Simulation summary

HSE06 ΔSCF on r²SCAN geometries gives an In atom (with a share of the trapped electrons; neighbours O at 2.03, 2.11 and 2.27 Å; nearest metal In at 2.73 Å; 4.74 Å from the defect) at interstitial H (charge -1; as a hydroxyl; nearest metals Ga at 2.4 Å, Ga at 2.6 Å, Ga at 2.6 Å, In at 2.7 Å and In at 3.4 Å) in amorphous indium gallium oxide with an atomic In:Ga ratio of 1:1 (remark: not checked against measurements; a learned potential made the glass; metals trap two of the electrons, and in HSE06 such forms are almost never as stable as charge +1; without the cell's charged background, about 0.2 eV higher per unit of positive charge) a ΔBE(In 3d) relative to the In mean in the defect-free film of -0.51 eV. LAK ΔSCF on r²SCAN geometries predicts that a metal with a share of the trapped electrons at an O vacancy (charge 0) in amorphous phase of InGaZnO₄ (3 K/ps quench) (remark: not checked against measurements; a learned potential made the glass; some sites may ionize in a larger cell; some sites include a lasting rearrangement of the glass) has a mean In 3d core-level binding-energy shift over the 9 sites bonded to 5 O (relative to the In mean in the defect-free film) of -0.36 eV. LAK ΔSCF on r²SCAN geometries predicts that an In atom (with a share of the trapped electrons; neighbours O at 2.18, 2.25, 2.28, 2.30 and 2.41 Å; nearest metal In at 3.14 Å; 1.65 Å from the defect) at an O vacancy (charge 0; the missing O was bonded to 3 In; nearest metals In at 1.7 Å, In at 1.8 Å, In at 2.1 Å, In at 3.5 Å and In at 3.8 Å) in amorphous indium zinc oxide with an atomic In:Zn ratio of 5:1 (remark: not checked against measurements; a learned potential made the glass; it may ionize in a larger cell) has a ΔBE(In 3d) relative to the In mean in the defect-free film of -0.03 eV. r²SCAN ΔSCF predicts that an In atom (neighbours O at 2.12, 2.15, 2.15 and 2.30 Å; H at 1.82 Å; nearest metal Zn at 3.04 Å; 1.82 Å from the defect) at interstitial H (charge -1; as H on metal; nearest metals In at 1.8 Å, Ga at 1.9 Å, In at 2.5 Å, Zn at 2.6 Å and In at 3.2 Å) in amorphous multicomponent oxide with In, Ga and Zn cations in a mole ratio of 2:3:1 (remark: not checked against measurements; a learned potential made the glass; usually not the lowest form at this charge; without the cell's charged background, about 0.2 eV higher per unit of positive charge) has a ΔBE(In 3d) relative to the In mean in the defect-free film of 0.59 eV. r²SCAN ΔSCF gives a vacancy on the In sublattice paired with a Mo atom occupying an In lattice site (V_{In}–Mo_{In}) in cubic In₂O₃ (charge 0, on the In site with 6 O at 2.18 Å and the In site with 6 O at 2.13 to 2.23 Å, atom: In with 6 O at 2.09 to 2.62 Å, 3.4 Å from the defect) (remark: such values missed their lab check, which had only other elements) an indium 3d core-electron binding energy minus its value at the same site in the defect-free lattice of 0.03 eV, an In 3d BE shift referenced to the mean over In sites in the pristine host of 0.04 eV, an initial-state component of the indium 3d XPS chemical shift, referenced to the same crystallographic site in the defect-free host of 0.07 eV and a final-state term of the In 3d CLS (referenced to the equivalent site in the defect-free bulk) of -0.04 eV. HSE06 ΔSCF on r²SCAN geometries gives an In atom (neighbours O at 2.06, 2.08, 2.16, 2.25 and 2.40 Å; nearest metal Zn at 3.23 Å; 2.36 Å from the defect) at interstitial H (charge +1; as a hydroxyl; nearest metals In at 2.4 Å, Zn at 2.4 Å, Zn at 2.5 Å, Zn at 2.6 Å and Zn at 2.7 Å) in amorphous In-Ga-Zn oxide (In:Ga:Zn = 2:1:3) (remark: not checked against measurements; a learned potential made the glass; without the cell's charged background, about 0.2 eV higher per unit of positive charge) a ΔBE(In 3d) relative to the In mean in the defect-free film of 0.69 eV. r²SCAN ΔSCF predicts that an In atom (neighbours O at 2.08, 2.10, 2.16 and 2.17 Å; H at 1.89 Å; nearest metal Ga at 3.22 Å; 1.89 Å from the defect) at two interstitial H from a split H2 (charge 0; as one H on metal and a hydroxyl; the metals nearest to either H are In at 1.9 Å, In at 2.0 Å, In at 2.5 Å, In at 2.6 Å and In at 2.7 Å) in amorphous multicomponent oxide with In, Ga and Zn cations in a mole ratio of 10:1:1 (remark: not checked against measurements; a learned potential made the glass) has a ΔBE(In 3d) relative to the In mean in the defect-free film of 0.13 eV. HSE06 ΔSCF on r²SCAN geometries gives an In atom (with a share of the trapped electrons; neighbours O at 2.21, 2.26 and 2.31 Å; nearest metal Zn at 2.75 Å; 1.64 Å from the defect) at an O vacancy holding one H (charge -1; as H on metal; the missing O was bonded to 1 In, 1 Ga and 1 Zn; nearest metals In at 1.6 Å, Zn at 1.9 Å, Ga at 2.1 Å, Ga at 3.1 Å and Ga at 3.3 Å) in amorphous In-Ga-Zn oxide (In:Ga:Zn = 1:2:1) (remark: not checked against measurements; a learned potential made the glass; it may ionize in a larger cell; metals trap two of the electrons, and in HSE06 such forms are almost never as stable as charge +1; includes a lasting rearrangement of the glass; without the cell's charged background, about 0.2 eV higher per unit of positive charge) a ΔBE(In 3d) relative to the In mean in the defect-free film of -0.67 eV. PBEsol ΔSCF on HSE06 geometries predicts that an In atom (bonded to 6 O at 2.13 to 2.31 Å; bonded to the added O; 0.7 Å into the amorphous InGaZn4O7 from the interface) at interstitial O (charge 0; 1.4 Å into the amorphous Al2O3 from the interface) in a stack of bilayer of a-Al₂O₃ on top of a-InGaZn₄O₇ (remark: atoms' shifts narrowly missed their lab check; one small model of the interface; includes a wider rearrangement of the stack; atoms move off their sites) has a core-level shift (CLS) of In 3d from its mean binding energy inside the pristine (defect-free) amorphous InGaZn₄O₇ of 0.33 eV, an initial-state component of the In 3d binding-energy shift, referenced to the average peak position inside the pristine a-InGaZn₄O₇ of 0.24 eV and a total minus initial-state In 3d BE shift, both measured from the mean line inside the amorphous InGaZn₄O₇ with the defect absent of 0.09 eV. LAK ΔSCF on r²SCAN geometries gives an In atom (with a share of the trapped electrons; neighbours O at 2.18, 2.22, 2.37 and 2.41 Å; nearest metal Zn at 2.70 Å; 1.45 Å from the defect) at an O vacancy with one H 3.0 Å away (charge -1; as H on metal; the missing O was bonded to 1 In and 2 Zn; the metals nearest to the vacant site are In at 1.5 Å, Zn at 1.7 Å, Zn at 2.6 Å, Ga at 3.1 Å and Zn at 3.1 Å) in amorphous multicomponent oxide with In, Ga and Zn cations in a mole ratio of 1:1:4 (remark: not checked against measurements; a learned potential made the glass; metals trap two of the electrons, and in HSE06 such forms are almost never as stable as charge +1; without the cell's charged background, about 0.2 eV higher per unit of positive charge) a ΔBE(In 3d) relative to the In mean in the defect-free film of -0.19 eV. HSE06 ΔSCF on r²SCAN geometries gives an In atom (with a share of the trapped electrons; neighbours O at 2.16, 2.21 and 2.48 Å; nearest metal In at 2.97 Å; 3.63 Å from the defect) at an O vacancy holding one H (charge -1; as H on metal; the missing O was bonded to 1 In, 2 Ga and 1 Zn; nearest metals Ga at 1.8 Å, Ga at 2.2 Å, In at 2.5 Å, Ga at 3.0 Å and Zn at 3.2 Å) in amorphous In-Ga-Zn oxide (In:Ga:Zn = 3:2:1) (remark: not checked against measurements; a learned potential made the glass; it may ionize in a larger cell; metals trap two of the electrons, and in HSE06 such forms are almost never as stable as charge +1; includes a lasting rearrangement of the glass; without the cell's charged background, about 0.2 eV higher per unit of positive charge) a ΔBE(In 3d) relative to the In mean in the defect-free film of -0.08 eV. LAK ΔSCF on r²SCAN geometries gives an In atom (with a share of the trapped electrons; neighbours O at 2.12 and 2.16 Å; H at 1.82 Å; nearest metal In at 2.86 Å; 1.44 Å from the defect) at an O vacancy holding one H (charge -1; as H on metal; the missing O was bonded to 3 In; nearest metals In at 1.4 Å, In at 2.2 Å, In at 2.6 Å, In at 3.6 Å and Ga at 3.8 Å) in amorphous In-Ga-Zn oxide (In:Ga:Zn = 4:1:1) (remark: not checked against measurements; a learned potential made the glass; metals trap two of the electrons, and in HSE06 such forms are almost never as stable as charge +1; includes a lasting rearrangement of the glass; without the cell's charged background, about 0.2 eV higher per unit of positive charge) a ΔBE(In 3d) relative to the In mean in the defect-free film of 0.07 eV. HSE06 ΔSCF gives an In atom (bonded to 5 O at 2.08 to 2.18 Å; 2.5 Å from the defect's centre; 1.3 Å into the amorphous In2O3 from the interface) at an O vacancy with 2 N in place of 2 O beside it (charge +6; 1.3 Å into the amorphous In2O3 from the interface) in a stack of bilayer of a-HfO₂ on top of a-In₂O₃ (remark: atoms' shifts narrowly missed their lab check; one small model of the interface; includes a wider rearrangement of the stack; an unsure alignment; atoms move off their sites) a core-level shift (CLS) of In 3d from its mean binding energy inside the pristine (defect-free) amorphous In₂O₃ of 0.36 eV. HSE06 ΔSCF on r²SCAN geometries gives an In atom (with a share of the trapped electrons; neighbours O at 2.13, 2.18, 2.18 and 2.31 Å; nearest metal In at 2.78 Å; 2.52 Å from the defect) at interstitial H (charge -1; as a hydroxyl; nearest metals In at 2.5 Å, In at 2.5 Å, In at 2.7 Å, Zn at 2.8 Å and In at 2.9 Å) in amorphous indium zinc oxide with an atomic In:Zn ratio of 1:1 (remark: not checked against measurements; a learned potential made the glass; it may ionize in a larger cell; metals trap two of the electrons, and in HSE06 such forms are almost never as stable as charge +1; without the cell's charged background, about 0.2 eV higher per unit of positive charge) a ΔBE(In 3d) relative to the In mean in the defect-free film of -0.45 eV. HSE06 ΔSCF on r²SCAN geometries predicts that an In atom (with a share of the trapped electrons; neighbours O at 2.10, 2.13, 2.22 and 2.27 Å; nearest metal Zn at 2.84 Å; 2.43 Å from the defect) at an O vacancy holding one H (charge -1; as H on metal; the missing O was bonded to 1 In and 2 Zn; nearest metals Zn at 1.9 Å, Zn at 2.0 Å, In at 2.4 Å, In at 2.7 Å and Zn at 2.8 Å) in amorphous In-Ga-Zn oxide (In:Ga:Zn = 5:1:6) (remark: not checked against measurements; a learned potential made the glass; metals trap two of the electrons, and in HSE06 such forms are almost never as stable as charge +1; without the cell's charged background, about 0.2 eV higher per unit of positive charge) has a ΔBE(In 3d) relative to the In mean in the defect-free film of -0.08 eV. HSE06 ΔSCF predicts that an In atom (bonded to 6 O at 2.07 to 2.38 Å; 3.4 Å from the defect's centre; 0.1 Å into the amorphous InGaZnO4 from the interface) at an O vacancy with added H and F (charge +2; 0.9 Å into the amorphous InGaZnO4 from the interface) in a stack of a-SiO₂/a-InGaZnO₄ stack (model 2) (remark: atoms' shifts narrowly missed their lab check; one small model of the interface) has a core-level shift (CLS) of In 3d from its mean binding energy inside the pristine (defect-free) amorphous InGaZnO₄ of 0.79 eV. LAK ΔSCF on r²SCAN geometries predicts that an In atom (neighbours O at 2.08, 2.10, 2.20 and 2.25 Å; H at 1.79 Å; nearest metal In at 3.17 Å; 1.79 Å from the defect) at interstitial H (charge -1; as H on metal; nearest metals In at 1.8 Å, In at 2.3 Å, Ga at 2.5 Å, In at 3.2 Å and Ga at 3.5 Å) in amorphous indium gallium oxide with an atomic In:Ga ratio of 2:1 (remark: not checked against measurements; a learned potential made the glass; usually not the lowest form at this charge; without the cell's charged background, about 0.2 eV higher per unit of positive charge) has a ΔBE(In 3d) relative to the In mean in the defect-free film of -0.61 eV. r²SCAN ΔSCF predicts that an In atom (with a share of the trapped electrons; neighbours O at 2.17, 2.23, 2.32 and 2.55 Å; nearest metal In at 2.86 Å; 4.03 Å from the defect) at an O vacancy holding one H (charge -1; as H on metal; the missing O was bonded to 3 Ga; nearest metals Ga at 1.9 Å, Ga at 2.1 Å, Ga at 2.4 Å, Ga at 2.7 Å and Ga at 3.4 Å) in amorphous indium gallium oxide with an atomic In:Ga ratio of 1:2 (remark: not checked against measurements; a learned potential made the glass; it may ionize in a larger cell; metals trap two of the electrons, and in HSE06 such forms are almost never as stable as charge +1; without the cell's charged background, about 0.2 eV higher per unit of positive charge) has a ΔBE(In 3d) relative to the In mean in the defect-free film of -0.54 eV. LAK ΔSCF on r²SCAN geometries gives an In atom (with a share of the trapped electrons; neighbours O at 2.18, 2.22, 2.24 and 2.34 Å; nearest metal In at 2.88 Å; 2.0 Å from the defect) at an O vacancy holding one H (charge -1; as H on metal; the missing O was bonded to 3 In and 1 Zn; nearest metals Zn at 1.7 Å, In at 1.9 Å, In at 2.0 Å, In at 2.4 Å and Ga at 3.7 Å) in amorphous multicomponent oxide with In, Ga and Zn cations in a mole ratio of 2:1:1 (remark: not checked against measurements; a learned potential made the glass; it may ionize in a larger cell; metals trap two of the electrons, and in HSE06 such forms are almost never as stable as charge +1; without the cell's charged background, about 0.2 eV higher per unit of positive charge) a ΔBE(In 3d) relative to the In mean in the defect-free film of -0.73 eV. r²SCAN ΔSCF predicts that an In atom (neighbours O at 2.08, 2.11, 2.14, 2.29, 2.38 and 2.53 Å; nearest metal In at 3.15 Å; 2.24 Å from the defect) at an O vacancy (charge +2; the missing O was bonded to 3 In; nearest metals In at 2.0 Å, In at 2.0 Å, In at 2.2 Å, In at 3.4 Å and In at 3.4 Å) in amorphous indium zinc oxide with an atomic In:Zn ratio of 2:1 (remark: not checked against measurements; a learned potential made the glass; without the cell's charged background, about 0.2 eV higher per unit of positive charge) has a ΔBE(In 3d) relative to the In mean in the defect-free film of -0.13 eV. r²SCAN ΔSCF predicts that Rh on In's site in zinc-blende InP (F-43m) (charge +2, atom: In with 4 P at 2.55 to 2.65 Å, 4.1 Å from the defect) (remark: such values missed their lab check, which had only other elements; one k-point can split like atoms by about 0.3 eV) has an In 3d binding energy shift with respect to the pristine bulk of 0.39 eV, an initial-state component of the indium 3d XPS chemical shift, referenced to the defect-free host of 0.46 eV and a final-state contribution to the In 3d core-level shift relative to the perfect crystal of -0.07 eV. HSE06 ΔSCF predicts that an In atom (bonded to 5 O at 2.04 to 2.48 Å; 4.1 Å from the defect's centre; 1.1 Å into the amorphous In3GaZn2O8 from the interface) at an O vacancy with added H (charge +3; 1.2 Å into the amorphous In3GaZn2O8 from the interface) in a stack of amorphous Al2O3 on amorphous In3GaZn2O8 (remark: atoms' shifts narrowly missed their lab check; one small model of the interface; includes a wider rearrangement of the stack; atoms move off their sites; the passivant doesn't stay bonded at the defect) has a core-level shift (CLS) of In 3d from its mean binding energy inside the pristine (defect-free) amorphous In₃GaZn₂O₈ of 1.27 eV. PBEsol ΔSCF on HSE06 geometries gives an In atom (bonded to 5 O at 2.04 to 2.43 Å; 3.5 Å from the defect's centre; 0.5 Å into the amorphous InGaZnO4 from the interface) at an O vacancy with added S (charge +6; 0.9 Å into the amorphous InGaZnO4 from the interface) in a stack of bilayer of a-Al₂O₃ on top of a-InGaZnO₄ (remark: atoms' shifts narrowly missed their lab check; one small model of the interface; includes a wider rearrangement of the stack; an unsure alignment; atoms move off their sites; a final state kept from drawing electrons into an empty level) a core-level shift (CLS) of In 3d from its mean binding energy inside the pristine (defect-free) amorphous InGaZnO₄ of 1.20 eV, an initial-state component of the In 3d binding-energy shift, referenced to the average peak position inside the pristine a-InGaZnO₄ of 1.15 eV and a total minus initial-state In 3d BE shift, both measured from the mean line inside the amorphous InGaZnO₄ with the defect absent of 0.05 eV. HSE06 ΔSCF on r²SCAN geometries gives an In atom (with a share of the trapped electrons; neighbours O at 2.15, 2.17, 2.19 and 2.44 Å; H at 1.89 Å; nearest metal Ga at 2.66 Å; 1.74 Å from the defect) at an O vacancy holding one H (charge -1; as H on metal; the missing O was bonded to 1 In and 2 Ga; nearest metals Ga at 1.6 Å, In at 1.7 Å, Ga at 2.2 Å, Ga at 3.3 Å and In at 3.4 Å) in amorphous indium gallium oxide with an atomic In:Ga ratio of 1:5 (remark: not checked against measurements; a learned potential made the glass; metals trap two of the electrons, and in HSE06 such forms are almost never as stable as charge +1; includes a lasting rearrangement of the glass; without the cell's charged background, about 0.2 eV higher per unit of positive charge) a ΔBE(In 3d) relative to the In mean in the defect-free film of -0.59 eV. LAK ΔSCF on r²SCAN geometries predicts that an In atom (with a share of the trapped electrons; neighbours O at 2.17, 2.21, 2.28, 2.29 and 2.33 Å; nearest metal In at 2.84 Å; 3.04 Å from the defect) at interstitial H (charge -1; as a hydroxyl; nearest metals Zn at 2.5 Å, In at 2.7 Å, In at 2.8 Å, In at 3.0 Å and Zn at 3.1 Å) in amorphous In-Ga-Zn oxide (In:Ga:Zn = 2:1:2) (remark: not checked against measurements; a learned potential made the glass; metals trap two of the electrons, and in HSE06 such forms are almost never as stable as charge +1; includes a lasting rearrangement of the glass; without the cell's charged background, about 0.2 eV higher per unit of positive charge) has a ΔBE(In 3d) relative to the In mean in the defect-free film of 0.04 eV. LAK ΔSCF on r²SCAN geometries predicts that an In atom (with a share of the trapped electrons; neighbours O at 2.15, 2.15, 2.20, 2.28 and 2.33 Å; nearest metal In at 2.96 Å; 3.13 Å from the defect) at interstitial H (charge -1; as a hydroxyl; nearest metals Ga at 2.4 Å, In at 2.6 Å, In at 2.7 Å, In at 2.8 Å and In at 2.9 Å) in amorphous indium gallium oxide with an atomic In:Ga ratio of 3:1 (remark: not checked against measurements; a learned potential made the glass; metals trap two of the electrons, and in HSE06 such forms are almost never as stable as charge +1; includes a lasting rearrangement of the glass; without the cell's charged background, about 0.2 eV higher per unit of positive charge) has a ΔBE(In 3d) relative to the In mean in the defect-free film of -0.55 eV. HSE06 ΔSCF on r²SCAN geometries predicts that a metal with a share of the trapped electrons at an O vacancy holding one H (charge -1; with two electrons trapped on metals) in amorphous indium zinc oxide with an atomic In:Zn ratio of 1:2 (remark: not checked against measurements; a learned potential made the glass; without the cell's charged background, about 0.2 eV higher per unit of positive charge; most sites may ionize in a larger cell; some sites include a lasting rearrangement of the glass; most sites are probably less stable than at charge +1) has an average In 3d chemical shift at 21 indium sites from the mean indium binding energy in the defect-free film of -0.53 eV, a minimum In 3d core-level binding-energy shift over 21 In sites (relative to the In mean in the defect-free film) of -0.89 eV, an In 3d core-level binding energy shift relative to the In average in the defect-free film (maximum over 21 sites where the atom is In) of -0.03 eV, a mean In 3d core-level binding-energy shift over the 6 sites bonded to 3 O (relative to the In mean in the defect-free film) of -0.49 eV, a mean In 3d core-level binding-energy shift over the 10 sites bonded to 4 O (relative to the In mean in the defect-free film) of -0.60 eV and an average Zn 2p chemical shift at 19 zinc sites from the mean zinc binding energy in the defect-free film of -0.07 eV.